isolated system of one neutral argon atom and one neutral molybdenum atom, lowest electronic state found, relative to the separated-atom limit by scalar-relativistic Hartree-Fock (remark: not checked against measurements) -> pair interaction energy at an interatomic distance of 3.25 Å 0.188 eV, pair interaction energy at an interatomic distance of 3.5 Å 0.113 eV
Ge(100)-(2×1) with H-Ge-Ge-H surface dimers (one H per dimer atom), (dimethylamino)trimethylsilane adsorbed, 1.28 nm² supercell by rev-vdW-DF2//r2SCAN+rVV10 (remark: not checked against measurements) -> ΔE_ads for the molecularly adsorbed state (negative = stable) -0.44 eV
titanium cluster (n = 3) on a bare TaN(100) substrate in the distorted cubic phase, lowest-energy structure found, unreacted with the surface by GGA-PBEsol (remark: the same calculation in r2SCAN+rVV10 missed its lab check; rests on an intact structure that is metastable against reacting with the surface; a soft, vacancy-free slab, unlike the real crystal) -> energy released per atom when isolated adatoms aggregate into the cluster (positive if exothermic) 0.79 eV, detachment energy of one atom to an isolated adatom 1.11 eV, ΔE per atom relative to bulk metal 0.77 eV, binding energy per atom relative to free atoms (positive = bound) 5.05 eV
Ru-doped Σ5 (210)[001] symmetric tilt grain boundary in fcc Rh, occupying Rh lattice sites, 3.1 solutes per nm² by r²SCAN -> minimum Ru-Rh distance 2.34 Å, q_Bader(Ru solute) 0.24 e, change in grain boundary normal expansion with respect to the clean boundary -0.03 Å
(101) face of α-cristobalite (SiO2) bearing 4.9 NH2 per square nanometre, reaction N-H* + InMe3 → N-InMe2* + CH4 (first ligand exchange), 1.63 nm² supercell by r2SCAN+rVV10 (remark: this method missed its lab check on barriers; the surface is metastable, as it has a lower form) -> energy barrier relative to the adsorbed reactants 1.26 eV, E(TS) − E(separated reactants) 0.12 eV, transition-state energy relative to the adsorbed products 1.58 eV
the reaction CH3OH* → CH3O* + H* on W(110) by rev-vdW-DF2 (remark: this method missed its lab check) -> ETS − EIS, with the adsorbed reactant as initial state 0.32 eV, apparent activation energy relative to the gas-phase reactant -0.58 eV
aqueous cleavage of the Si-O bond of Si(C2H5)(OH)2-OSiH3 (a cluster model of a low-k film or a silane's monolayer) by water, associative reaction in pure water with 3 more waters included explicitly by PBE0-D3(BJ)/SMD//B3LYP-D4 (remark: this method missed its lab check; the change with temperature is unreliable) -> log₁₀(k_TST/s⁻¹) per bond (pure H₂O, 80 °C) -4.3, log₁₀(k_TST/s⁻¹) per bond (pure H₂O, 160 °C) -3.0
Si dangling bond back-bonded to three Si atoms near the interface of a Si(001)/SiO2/HfO2 stack, 0.6 Å into the Si from interface 4, the lower (001) face of Si against SiO2, total charge 0, reaction: Si• + HF → Si-F + H by HSE (remark: one path at one site in one model; the released atom ends up bonded, not free; not checked against measurements) -> energy of the transition state relative to the final state 1.30 eV
silicon, Au_{i}, q = 0, S = 1/2, approximately Td symmetry by HSE (remark: this charge is never the stable one; probably depends on the cell's size) -> spin population summed over all Au atoms 0.13 electrons, spin population summed over all Si atoms 0.87 electrons
the reaction cyclo[CH2CH2CH2CH2CH2CH2CH2CH2]* → cyclo[CH2CH2CH2CH2CH2CH2CH2CH]* + H* on Al-terminated θ-CuAl2(001) by RPBE//rev-vdW-DF2 -> apparent activation energy relative to the gas-phase reactant 1.92 eV
the reaction SiCl2* → SiCl* + Cl* on Ni/Si-terminated NiSi(111) precovered with 13.0 Si per nm², 1.16 nm² cell by r2SCAN+rVV10//rev-vdW-DF2 (remark: not checked against measurements) -> reaction energy for separately adsorbed reactants and products -0.27 eV
F occupying the oxygen site in amorphous 2:1:2 In-Ga-Zn oxide, mean of the values at the individual sites by HISS (remark: a learned potential made the glass; not checked against measurements) -> energy change on filling the oxygen vacancy from ½F2 (charge +2 before and +1 after, Fermi level at the conduction band edge, negative if favourable) -5.08 eV
pristine CoSi2(111) terminated by a complete Si–Co–Si triple layer, C atom (bonded to 3 H and C; one of 2 alike) of intact adsorbed SiH3(NEt2), adsorption density 0.91 nm⁻² by PBEsol ΔSCF on r2SCAN+rVV10 geometries (remark: its lab check passed, but had no case like this; at best metastable, as a reacted form is lower) -> Fermi-referenced C 1s XPS binding energy calibrated to a single measured peak 284.84 eV
ordered GeSe0.75S0.25 (space group P-1), Hf_{Ge}, ordered alloy, Wyckoff position 2i with 1 S and 2 Se neighbors at an average distance of 2.53 Å by DD-RSH-CAM (remark: a lower state may be missing; spin-orbit coupling matters here, and is left out; a less sure level; less sure for a partly filled d or f shell) -> E(1+/2+) - E_VBM 0.78 eV, E_CBM - E(1+/2+) 0.63 eV, E(0/1+) - E_VBM 1.02 eV, E_CBM - E(0/1+) 0.39 eV
gas-phase abstraction Ir(EtCp)(chd) + OH → Ir(cyclo[C(CH2CH2)CHCHCHCH])(chd) + H2O, chd: 1,3-cyclohexadiene by transition-state theory with Eckart tunneling on PBE0-D3(BJ)//ωB97X-D3(BJ) (remark: not checked against measurements) -> log10 of the high-pressure-limit rate constant (cm³ molecule⁻¹ s⁻¹) at 100 °C -11.1, log10 of the high-pressure-limit rate constant (cm³ molecule⁻¹ s⁻¹) at 200 °C -11.6, log10 of the high-pressure-limit rate constant (cm³ molecule⁻¹ s⁻¹) at 300 °C -11.9, log10 of the high-pressure-limit rate constant (cm³ molecule⁻¹ s⁻¹) at 400 °C -12.1
isolated system of one neutral rubidium atom and one neutral technetium atom, lowest electronic state found, head-on collision, vs. center-of-mass energy by scalar-relativistic Hartree-Fock (remark: not checked against measurements) -> minimum approach distance at an energy of 3000 eV 0.4654 Å
hydroxylated monoclinic HfO2(-111) with terminal and bridging OH densities of 2.3 and 2.3 nm⁻² respectively, band of the bend of OH bonded to two Hf (mixed with the Hf-O stretch of OH bonded to two Hf; the 5th highest in wavenumber of 5 such; one mode per cell) at the reacting site after the step O-HfCl3* + H2O → O-HfCl2(OH)* + HCl (earlier: HfCl4 binds at O-H and loses Cl as HCl), cell area 1.3 nm² by GGA-PBEsol (remark: such values missed their lab check in r2SCAN+rVV10; the product may have lower forms) -> harmonic vibrational frequency 464 cm^-1
(3-aminopropyl)triethoxysilane adsorbed on bare TiN(100), coverage 0.56 per nm², intact by r2SCAN+rVV10 -> Bader charge on the adsorbate (net, positive for electron loss) -0.09 e, Φ(with adsorbate) − Φ(without adsorbate) -0.92 eV
gas-phase reaction Zr(OMe)4(NMe3) → Zr(OMe)4 + NMe3 by a collision-limit estimate on PBE0-D3(BJ) (remark: not checked against measurements) -> log₁₀ of the upper-bound high-pressure-limit rate coefficient in s⁻¹ at 200 °C 10.1, log₁₀ of the upper-bound high-pressure-limit rate coefficient in s⁻¹ at 300 °C 11.3, log₁₀ of the upper-bound high-pressure-limit rate coefficient in s⁻¹ at 400 °C 12.1
InGaZnO4 with an amorphous structure, O atom (neighbours Ga at 1.90 Å (which has 4 O), Zn at 2.05 Å (4 O), In at 2.16 Å (5 O), In at 2.30 Å (6 O)), pristine, quenched model 3, 1 eV broadening, energies calibrated against the measured ZnO peak by LAK with a full core hole on r2SCAN geometries (remark: such values missed their lab check; a learned potential made the glass) -> O K-edge XANES onset energy at σ = 0.25 Mb 532.14 eV, O K-edge XAS centroid (528–548 eV) 538.47 eV, oxygen K-edge absorption peak energy (1st of 4 peaks) 534.1 eV, hν at the 2nd of 4 O K-edge absorption maxima 538.0 eV, hν at O K-edge XAS peak 3 of 4 539.8 eV, O K-edge XANES peak energy (peak 4 of 4) 545.5 eV
gas-phase reaction Zr(CH2SiMe3)(NMe2)3 → Zr(NMe2)3 + CH2SiMe3 by PBE0-D3(BJ) -> Zr-C bond distance to the departing ligand in the reactant complex 2.268 Å, total Mayer-Wiberg bond order to the leaving ligand 0.74, inverse compliance constant of the breaking bond 156 N/m, Bader charge of the leaving ligand in the reactant -0.62 e, unrelaxed electronic dissociation energy 377 kJ mol⁻¹
surface reaction TiCl4* + AlH2* → AlH2Cl* + TiCl3* on the Al-terminated γ-TiAl(110) surface by rev-vdW-DF2 (remark: this method missed its lab check) -> activation barrier with respect to the separately adsorbed reactants 0.39 eV
amorphous 1:3:6 indium-gallium-zinc oxide, Ga atom (neighbours O at 1.82, 1.86, 1.88 and 1.91 Å; nearest metal Ga at 2.97 Å; 5.14 Å from the defect) at an O vacancy holding one H (charge 0; as H on metal; the missing O was bonded to 2 Ga and 2 Zn; nearest metals Zn at 1.8 Å, Zn at 2.2 Å, Ga at 2.7 Å, Ga at 3.1 Å and Ga at 3.4 Å) by LAK on r2SCAN geometries (remark: a learned potential made the glass; this form is never the stable one in HSE06) -> spin-up minus spin-down s-electron count in the atomic PAW sphere 0.002 electrons, α minus β p-electron population in the atom's PAW sphere 0.001 electrons, on-site d spin population (PAW sphere) 0.001 electrons
Σ37 (750)[001] symmetric tilt grain boundary in fcc Cu by GGA-PBEsol (remark: not checked against measurements) -> work of separation into two free surfaces 3.22 J m⁻²
CNH2* dissociation to NH2* + C* over the Si-terminated C54-TiSi2(111) slab by r2SCAN+rVV10//rev-vdW-DF2 (remark: not checked against measurements; the surface itself rearranges) -> reaction energy for separately adsorbed reactants and products -1.12 eV
rhombohedral germanium telluride, Co_{Ge} by r2SCAN+rVV10 with HSE06 band edges (remark: a charge may not be stable; this method missed its lab check) -> lowest charge state that is stable -3 e
cyclo[CCCHCHCHCH] adsorbed on Mo/N-terminated β-Mo2N(001) by rev-vdW-DF2 -> d(C_ads–Mo_surf), shortest 2.14 Å, max. C-C bond length (adsorbate) 1.45 Å
ditantalum nitride (space group P-31m), F_{i}, in equilibrium with HF and H2 at 1 bar each, compound phases excluded by PBEsol on rescaled r2SCAN geometries (remark: not checked against measurements) -> log₁₀ ceq (dissolved F atoms per host atom, T = 100 °C) -41.6, log₁₀ ceq (dissolved F atoms per host atom, T = 400 °C) -25.4, log₁₀ ceq (dissolved F atoms per host atom, T = 800 °C) -17.8
SiF3-CH(SiH3)2 in an aqueous medium, dash indicates the target bond, before onset of attack by ωB97M-V/SMD//B3LYP-D4 -> bond order (Wiberg) of the Si–C linkage to the departing fragment 0.82, q_IAO(central Si) 2.03 e, net atomic charge of the leaving C from IAO population analysis -1.34 e, HOMO level -11.212 eV, E(LUMO) (may correspond to a diffuse state) 0.813 eV
gaseous Mo(cod)(CO)4, name: tetracarbonyl(1,5-cyclooctadiene)molybdenum by ωB97X-D3(BJ) -> shortest center-to-ligand Mo-C distance 1.993 Å, max. central atom-ligand distance d(Mo-C) 2.403 Å, C-Mo-C bond angle (min.) 85 degrees, largest ∠C–Mo–C 167 degrees, smallest C-Mo-cod angle 96 degrees, largest C-Mo-cod angle 133 degrees
ferroelectric lithium niobate (space group R3c), In_{Li}, μi = μi(pure element) for every species by HSE (remark: not checked against measurements) -> defect formation energy E^f for a mid-gap Fermi level 0.63 eV, favoured charge state with the Fermi energy at the middle of the band gap 2 e, defect formation energy of the +2 charge state for EF at the valence band edge -4.60 eV, defect formation energy of the +1 charge state for EF at the valence band edge -0.08 eV
bixbyite indium oxide (space group Ia-3), V_{O}, ground-state structure at each charge state q by DD-r2SCAN (remark: not checked against measurements) -> E(1+/2+) - E_VBM 3.02 eV, rate of change with pressure of ET − EV for the (+2/+1) level -11 meV/GPa, d[EC − ε(+2/+1)]/dP 47 meV/GPa